Simulation summary

Ruddlesden–Popper K$_2$NiF$_4$, Mg replacing Ni (MgNi), on 1 of 4 sublattice sites by DFT (r2SCAN) (remark: doubtful: it includes the strain energy of another functional's geometry) -> energy of substitution -4.64 eV
HfPtSe$_4$ (P$\bar{3}$m1, #164), Sn replacing Pt (SnPt), on 1 of 4 sublattice sites by r²SCAN+D3(BJ) -> energy of substitution -0.09 eV
BaCu$_2$Se$_2$ (I4/mmm, #139), Br replacing Se (BrSe), on 1 of 10 sublattice sites by MACE-MPA-0 (machine-learned potential) -> energy of substitution -0.11 eV
rock-salt ZnO (Fm-3m), Sb substituting for Zn, 1 in 27 by DFT-PBEsol (remark: doubtful: it includes the strain energy of another functional's geometry) -> energy of substitution 2.94 eV
InGaSe$_2$ (R3m, #160), I replacing Se (ISe) (next to 3 Ga), at a (0001) biaxial strain of +2% (ordered structure's axes), site fraction 1/14 by SevenNet-0+D3(BJ) (machine-learned potential) -> energy of substitution -0.12 eV
HfSnS$_2$Te$_2$ (P3m1, #156), Ga replacing Sn (GaSn), -0.5% (0001) epitaxial strain, dopant fraction 1/4 by MACE-MPA-0 (machine-learned potential) (remark: doubtful: it includes the strain energy of another functional's geometry) -> energy of substitution -0.28 eV
V$_2$N$_3$ (P$\bar{3}$m1, #164), Ni replacing vanadium (Ni$_\text{V}$), on 1 of 14 sublattice sites by DFT (r2SCAN) -> energy of substitution 3.36 eV
Rh$_3$IrO$_8$ (C2/m, #12), Al replacing Rh (AlRh) (site 1 of 2), on 1 of 6 sublattice sites by RPBE (remark: doubtful: it includes the strain energy of another functional's geometry) -> energy of substitution -4.73 eV
Ga2NP (P3m1), C substituting for N, 1 in 9 by PET-OMat-S (machine-learned potential) -> energy of substitution 1.62 eV
AlAsN$_2$O (Cc, #9), Sn replacing Al (SnAl), on 1 of 6 sublattice sites by PBE+D3(BJ) (remark: doubtful: it includes the strain energy of another functional's geometry) -> energy of substitution 5.43 eV
HfNbS4 (P-3m1), Ta substituting for Nb, 1 in 4 by r²SCAN+rVV10 -> energy of substitution -0.02 eV
Ti$_2$HfCN$_2$ (P$\bar{3}$m1, #164), Zr replacing Ti (ZrTi), on 1 of 8 sublattice sites by DFT (r2SCAN) -> energy of substitution 0.22 eV
MgBrI, Te substituting for I in a sheet, 1 in 12 by DFT-PBEsol -> energy of substitution 2.36 eV
β-Si$_3$N$_4$ (P6$_3$/m, #176), Se replacing N (SeN) (site 2 of 2), on 1 of 16 sublattice sites by PBE+D3(BJ) (remark: doubtful: it includes the strain energy of another functional's geometry) -> energy of substitution 6.61 eV
Ge$_2$SiN$_4$ (Pm, #6), S replacing N (SN) (site 4 of 8), on 1 of 16 sublattice sites by MACE-MPA-0 (machine-learned potential) -> energy of substitution 2.33 eV
fluorite-type PtGa2 (Fm-3m), Au substituting for Pt, 1 in 8 by DFT (LDA) (remark: doubtful: it includes the strain energy of another functional's geometry) -> energy of substitution 0.87 eV
CdSnP$_2$ (R3m, #160), In replacing Sn (InSn), on 1 of 7 sublattice sites by DFT (LDA) (remark: doubtful: it includes the strain energy of another functional's geometry) -> energy of substitution -0.30 eV
CdZn$_2$In$_2$O$_6$ (R3m, #160), Au replacing Zn (AuZn) (site 1 of 2), on 1 of 8 sublattice sites by vdW-DF-cx (remark: doubtful: it includes the strain energy of another functional's geometry) -> energy of substitution 4.41 eV
Ti$_3$Nb$_2$N$_5$ (C2/m, #12), C replacing N (CN) (site 3 of 3), on 1 of 15 sublattice sites by SevenNet-l3i5 (machine-learned potential) -> energy of substitution 1.17 eV
diamond-cubic Ge (Fd-3m), In substituting for Ge, 1 in 32 by DFT-PBE (remark: doubtful: it includes the strain energy of another functional's geometry) -> energy of substitution 0.68 eV
IrO$_2$ (P4$_2$/mnm, #136), F replacing O (FO), on 1 of 16 sublattice sites by DFT-PBE (remark: doubtful: it includes the strain energy of another functional's geometry) -> energy of substitution 0.38 eV
SnGe4 (Cm), Sb substituting for Sn (site 1 of 2), 1 in 6 by PBE+D3(BJ) (remark: doubtful: it includes the strain energy of another functional's geometry) -> energy of substitution 0.48 eV
A7 Sb, Sn on a lattice site (SnSb), on 1 of 32 sublattice sites by DFT (r2SCAN) -> energy of substitution -0.03 eV
Pd$_5$Ni (P$\bar{3}$m1, #164), Au replacing Pd (AuPd) (site 1 of 3), on 1 of 20 sublattice sites by DFT (r2SCAN) (remark: doubtful: it includes the strain energy of another functional's geometry) -> energy of substitution -0.19 eV
Ga5AlAs6 (P3m1), Zn substituting for Ga (site 2 of 5), 1 in 15 by PET-OMat-S+D3(BJ) (machine-learned potential) -> energy of substitution 0.51 eV
Mg3S2Te (P3m1), Sb substituting for Mg (next to 1 S and 3 Te), 1 in 12 by PET-OMat-S (machine-learned potential) -> energy of substitution 2.98 eV
TaNbSSe$_3$ (P3m1, #156), Te replacing Se (TeSe) (site 2 of 6), on 1 of 18 sublattice sites by PBE+D3(BJ) -> energy of substitution 0.77 eV
FeNbO4 (Cmmm), N substituting for O (next to 2 Fe and 1 Nb), under +2% of biaxial strain in the (001) plane ({001} on the underlying tetragonal axes), 1 in 16 by DFT-PBE (remark: not the ground state; doubtful: it includes the strain energy of another functional's geometry) -> energy of substitution 3.63 eV
LiFeP (P4/nmm), As substituting for P, 1 in 8 by DFT-PBEsol -> energy of substitution 0.78 eV
Ga3Al2As5 (Cm), Zn substituting for Ga (site 1 of 3), 1 in 9 by DFT-PBEsol (remark: doubtful: it relaxed to a cell whose proportions differ from the given one's by over 8%) -> energy of substitution 0.68 eV
TaMoSe$_4$ (P$\bar{6}$m2, #187), S replacing Se (SSe) (next to 3 Mo), on 1 of 16 sublattice sites by rev-vdW-DF2 -> energy of substitution -0.43 eV
LuAl3 (P63/mmc), Pb substituting for Al, 1 in 18 by rev-vdW-DF2 (remark: doubtful: it includes the strain energy of another functional's geometry) -> energy of substitution 1.34 eV